DFT results

r2SCAN+D4 gives BiCu2SbS4 [P21/m] a K0 of 57 GPa.